Calculated properties

With ωB97M-V//ωB97X-D3(BJ), we obtain for the gas-phase dissociative ionization e⁻ + TiF3 → TiF2⁺ + F + 2 e⁻ (remark: not checked against measurements) a reaction threshold energy from thermochemistry at 0 K of 14.13 eV.
Calculations on interstitial Na in zinc-blende GaAs in F-43m with r²SCAN yield a minimum Na–Ga interatomic distance in charge state +1 of 2.61 Å.
Calculations on the Y + Ir system (two neutral atoms in free space) (lowest state found, head-on (180° c.m. scattering), c.m. energies) with scalar-relativistic MP2 (remark: not checked against measurements; less sure, as one determinant describes the pair poorly) yield a distance of closest approach at 1000 eV of 0.712 Å.
With DD-PBE0 on HSE06 geometries, we obtain for the V_Si–Zn_Si complex in diamond cubic silicon in Fd3̄m (charge -1, spin 1/2, about Cs symmetry, nucleus: Si with 4 Si at 2.36 to 2.38 Å, 4.01 Å from the atom with the most spin) (remark: the isotropic part lacks core polarization) a Si-29 contact hyperfine constant of -11.7 MHz and an anisotropic ²⁹Si hyperfine constant b (A∥ = a + 2b) of -1.92 MHz.
Calculations on CH₃CH₂CH₂ on Cu(111) with rev-vdW-DF2 yield a shortest interfacial C–Cu bond, adsorbate C to surface Cu of 2.10 Å and a C–C bond distance in the adsorbate of 1.53 Å.
Calculations on manganese atom replacing aluminum at the Σ3 [11̄0](111) symmetric tilt grain boundary in IrAl of CsCl type (one solute per 0.62 nm² of boundary area) with GGA-PBEsol (remark: not checked against measurements; the fracture surfaces are metastable) yield a solute-induced change in the work of separation per solute atom in the Rice-Wang model, solute staying where cleavage leaves it (negative = embrittling) of 0.46 eV.
With ωB97M-V//PBE0-D3(BJ), we obtain for the gas-phase reaction PCl3 + HF → PFCl2 + HCl a heat of reaction at 298 K (ΔH, negative if exothermic) of -36.3 kJ mol⁻¹, a ΔG (298 K, 1 bar) of -39 kJ mol⁻¹, a ΔG (500 K, 1 bar) of -41 kJ mol⁻¹ and a ΔG (700 K, 1 bar) of -43 kJ mol⁻¹.
Calculations on an O atom (bonded to 1 Ti at 2.01 Å and 3 Zr at 2.30 to 2.48 Å; 4.0 Å from the defect's centre; 2.1 Å into the monoclinic ZrO2(010) from the electrode's outer plane) at an O vacancy (2.0 Å into the monoclinic ZrO2(010) from the electrode's outer plane) in a stack of monoclinic ZrO₂(010) sandwiched between TiN(001) electrodes with an excess of 5.5 O atoms/nm² with r2SCAN ΔSCF (remark: atoms' shifts narrowly missed their lab check; one small model of the interface; includes a wider rearrangement of the stack; atoms move off their sites; the defect has rebonded away from its first site) yield an O 1s BE shift vs. the same atom without the defect of -0.16 eV.
With r²SCAN, we obtain for (Mg, Hf)-codoped w-Al₀.₇₅Sc₀.₂₅N with Mg on 8.33% and Hf on 8.33% of cation sites (fully relaxed, single Al₂₈Sc₁₂Hf₄Mg₄N₄₈ SQS) a basal-plane static dielectric constant at fixed strain of 9.51 and an ε33^S (static) of 13.60.
With HISS + transition-state theory with a kT/h prefactor, we obtain for a Si dangling bond (backed by two Si and one Ge, a centre of the Pb family) near the interface of SiO₂ layer on Si₀.₇₅Ge₀.₂₅(001) strained to match silicon in-plane (0.9 Å into the Si0.75Ge0.25 from interface 1, total charge -1, reaction: Si-H + H in a bond of the channel → bare Si + H2) (remark: one path at one site in one model; the bonds that change differ from those named; the products have a lower arrangement; the same calculation in HSE06 missed its lab check) a zero-point-corrected log10 of the reverse reaction rate in s⁻¹ at 125 °C of 2.6 and a zero-point-corrected log10 of the reverse reaction rate in s⁻¹ at 400 °C of 7.1.
Calculations on a single Zr adatom on suspended graphene containing a H-passivated divacancy, one H on each of its 4 edge atoms with r2SCAN+rVV10 (remark: this method missed its lab check; a lower state that displaces an atom of the sheet isn't counted) yield a binding energy at the most stable site, relative to the free atom (positive = bound) of 3.49 eV, an energy at the most stable site relative to bulk Zr of 2.47 eV and an energy relative to an adatom on the pristine sheet at its deepest site of -1.63 eV.
Calculations on an inhibitor layer of aniline (bound by aniline + OH* → C6H6N* + H2O) on amorphous Ta₂O₅ film surface with an areal OH density of 4.7/nm² (1.27 nm² of surface per supercell) with ωB97M-V//r2SCAN+rVV10 (remark: r2SCAN+rVV10 missed its lab check on layers' densities and losses; one patch of a glass that a learned potential made; the slab has a lower form) yield a reaction energy per added molecule from 0 to 0.8 per nm² of -0.01 eV, a reaction energy per added molecule from 0.8 to 1.6 per nm² of 0.01 eV, a reaction energy per added molecule from 1.6 to 2.4 per nm² of 0.06 eV and a reaction energy per added molecule from 2.4 to 3.1 per nm² of -0.03 eV.
Calculations on an O atom (bonded to 3 In and 1 Ga; 2.65 Å from the defect) at an O vacancy (charge +2; the missing O was bonded to 3 In; nearest metals In at 2.4 Å, In at 2.6 Å, In at 2.9 Å, In at 2.9 Å and Zn at 3.2 Å) in In-Ga-Zn oxide (amorphous, 10:1:1 metal atomic ratio) with r²SCAN (remark: such values missed their lab check; a learned potential made the glass) yield a ¹⁷O quadrupole coupling constant (C_Q) of 3.64 MHz and a quadrupolar asymmetry of 0.19.
With transition-state theory on r2SCAN-D4//PBE0-D3(BJ), we obtain for the gas-phase reaction SiHMe(OEt)2 → SiH2Me(OEt) + MeCHO (remark: not checked against measurements) a log10 of the first-order rate coefficient at the high-pressure limit, in s⁻¹, at 200 °C of -16.1, a log10 of the first-order rate coefficient at the high-pressure limit, in s⁻¹, at 300 °C of -11.0 and a log10 of the first-order rate coefficient at the high-pressure limit, in s⁻¹, at 400 °C of -7.4.
Calculations on Si on Ga's site next to a vacancy of O in InGaZnO4 in P2/m (Ga and Zn ordered in rows, charge +1, C1 but nearly Cs symmetry, atom: the defect's Si, with 4 O as neighbours) with r²SCAN yield a single-atom spring constant k_max along the stiffest direction with all other atoms clamped of 44.1 eV/Å², an on-site force constant along the intermediate principal axis (all other atoms fixed) of 41.3 eV/Å² and an on-site IFC (softest axis, other atoms fixed) of 39.0 eV/Å².
Calculations on the reaction Zr(hfac)4* → Zr vacancy + Zr(hfac)4(g) at a top Zr atom (originally bonded to 6 F) on β-ZrF₄ (100) surface (periodic surface cell, 1.54 nm² in area) with rev-vdW-DF2//r2SCAN+rVV10 (remark: not checked against measurements; a state may be metastable; crowded by its periodic images) yield a desorption energy (E_des) of the etch product of 1.10 eV.
Calculations on a free-standing (101) film of 4 cation layers cut from anatase (I41/amd) TiO2 (2×1 cell, with 1 NH3 taken up on each face per 39 Å² cell) with r2SCAN+rVV10 (remark: the same calculation in HSE06 missed its lab check; sensitive to the arrangement of H; the k-mesh can miss a band edge) yield a depth of the bulk valence band maximum below the higher of the two surface vacuum levels of 5.78 eV and a depth of the bulk valence band maximum below the lower of the two surface vacuum levels of 5.75 eV.
Calculations on the removal of one surface atom as H2O(g) on hydroxylated rutile SnO2(110), with 4.7 terminal OH and 4.7 bridging OH per nm², after adsorbing 3.1 HF per nm² (periodic surface cell, 1.29 nm² in area) with rev-vdW-DF2//r2SCAN+rVV10 (remark: not checked against measurements; an upper bound; sensitive to the slab's thickness) yield an energy cost of removal at the easiest site found, with any ligands abstracted from the surface of 0.77 eV.
With ωB97X-D3(BJ), we obtain for gaseous IrFCl3⁺ (singlet, cation of: trichlorofluoroiridium) a charge on the Ir atom from Hirshfeld population analysis (HPA) of 0.66 e, a charge on the F atom from Hirshfeld population analysis (HPA) of -0.07 e and a per-atom Cl Hirshfeld charge of 0.14 e.
Calculations on the reaction Mo(C6H6)2 → C12H11Mo* + H* (by C-H scission) on bare TiSi₂ (C54) (001) (A = 1.57 nm², P = 10 Pa) with transition-state theory on rev-vdW-DF2//r2SCAN+rVV10 (remark: this method missed its lab check on sticking probabilities; a lower, reacted state exists; a structure isn't fully relaxed; the saddle may be that of another motion; the slab has a lower form) yield a log10 of the net turnover frequency in s⁻¹ at 150 °C, neglecting competing reactions of -6.7, a log10 of the net turnover frequency in s⁻¹ at 250 °C, neglecting competing reactions of -5.3, a log10 of the net turnover frequency in s⁻¹ at 350 °C, neglecting competing reactions of -4.3 and a log10 of the net turnover frequency in s⁻¹ at 450 °C, neglecting competing reactions of -3.6.
Calculations on wurtzite-structure AlN with 41.7% of its cation sites occupied by Sc ((0001) film, εxx = εyy = 0%, single SQS cell (Al₂₈Sc₂₀N₄₈), single ferroelectric domain) with GGA-PBEsol (remark: not checked against measurements) yield an elastic stiffness C11 of 284 GPa, an elastic stiffness C12 of 153 GPa, an elastic stiffness C13 of 138 GPa, an elastic stiffness C33 of 142 GPa and an elastic stiffness C44 of 100 GPa.
Calculations on the band of the antisymmetric Hf-Cl stretch of Cl bonded to Hf (one mode per cell) at the reacting site before the step O-H* + O-HfCl3* → (O)2HfCl2* + HCl (earlier: HfCl4 binds at O-H and loses Cl as HCl) on amorphous SiO₂ surface model (OH coverage = 4.1 nm⁻²) (computational cell 1.5 nm² in area) with r2SCAN+rVV10 (remark: one small patch, and a learned potential made the glass) yield an average length of the bonds undergoing the stretching vibration of 2.389 Å and a longitudinal interatomic force constant (Cartesian IFC) of the bond of 10.0 eV/Å².
Calculations on a Ga dangling bond (backed by three N) near the interface of Si3N4 on the polar faces of GaN (0.6 Å into the GaN from interface 1, the Ga face, (0001), of GaN against Si3N4, total charge 0, reaction: Ga-H → bare Ga + H on a nearby anion) with HSE (remark: one path at one site in one model; a route with other bond changes is lower; not checked against measurements) yield a ΔE‡ (forward) of 2.62 eV and an activation energy of the reverse reaction of 1.35 eV.
With r2SCAN-D4//ωB97X-D3(BJ), we obtain for gaseous Rh(PMe3)⁺ (triplet, cation of: (trimethylphosphine)rhodium) (remark: the singlet is spin-contaminated, so the true gap may differ much) a relative electronic energy of the singlet (triplet = 0) of 0.23 eV.
Calculations on N_O in monoclinic zirconium oxide (defect charge +4, O site with CN = 3, C1 point symmetry) with HSE06 at r2SCAN's lattice yield a mean separation of the defect's nitrogen atom from 2 neighbouring oxygen atoms of 1.344 Å.
Calculations on the gas-phase dissociation AlMe2(OH2)⁻ (in loosely held pieces) → AlMe2⁻ + H2O with ωB97M-V//ωB97X-D3(BJ) (remark: not checked against measurements) yield a fragmentation energy at 0 K of 0.44 eV.
Calculations on an O atom (bonded to 1 Ga and 3 Zn at 1.83 to 2.07 Å) in amorphous ternary oxide containing gallium and zinc in a mole ratio of 1 to 2 (defect-free, melt-quenched sample 1) with LAK on r2SCAN geometries (remark: such values missed their lab check; a learned potential made the glass) yield a ¹⁷O quadrupole coupling constant (C_Q) of 1.37 MHz.
With LAK on r2SCAN geometries, we obtain for Be-doped InAs (F-43m, 6.6×10²⁰ cm⁻³, 3.7% of In sites substituted) (regular array of uncharged dopant atoms, r2SCAN+rVV10-optimized cell of the undoped host, spin-orbit effects omitted) (remark: not checked against measurements) a v_doped/v_undoped (band velocity at the Fermi surface, supercell folding corrected) of 0.98, a band-unfolding weight on the Fermi surface of 98 %, a contribution of beryllium orbitals to the band on the Fermi surface (FS) of 0.5 % and a wavefunction weight of the undoped band on the replaced atom at kF of 1.0 %.
With HSE, we obtain for O_N in the TiN(001)/a-HfO₂/TiN(001) stack (4.2 angstrom beneath interface no. 1 within the electrode, bonding partners 6 Ti, 8.6×10¹³ per square centimetre) (remark: one site in one model; not checked against measurements) a ΔEf at the gate-electrode Fermi level, O₂ and N₂ molecules as references of -1.55 eV.
With DFT-LDA, we obtain for Al/F co-substituted rutile TiO₂ (1 Ti-site Al and 1 O-site F per 8 f.u.) (lowest-energy config. found, (001) film, +2% biaxial strain, SG Cm, ideal rutile axes a ≤ b, single-domain, 0 K, const. strain) (remark: the same calculation in r2SCAN+rVV10 missed its lab check; the cell is polar, so this may be a frozen ferroelectric's response; undoped rutile TiO2 comes out much too soft) a static relative permittivity εr (lowest principal value) of 75.3, a second-largest principal static dielectric constant of 94.9 and a static relative permittivity εr (maximum principal value) of 156.
Calculations on hexagonal tungsten diselenide (WSe₂) in P6₃/mmc (2H, uniaxial tensile stress along [0001]) with optB88-vdW yield a tensile stress (true) at 1% extension of 0.42 GPa, a tensile stress (true) at 2.5% extension of 0.88 GPa, a tensile stress (true) at 5% extension of 1.41 GPa, a tensile stress (true) at 7.5% extension of 1.67 GPa, a tensile stress (true) at 8.8% extension of 1.73 GPa and a tensile stress (true) at 10% extension of 1.76 GPa.
Calculations on an interstitial O atom at the asymmetric 53° (12 -10 -2 3)/(-4 -6 10 13) GB in hcp Ru (stability rank 135 (of 161 sites, from the most stable down) by ML interatomic potential, 0.77 solute atoms per nm² of area) with GGA-PBEsol (remark: not checked against measurements; may depend on the cell's size) yield an E_seg relative to the most stable site in bulk Ru (negative if bound) of -0.12 eV.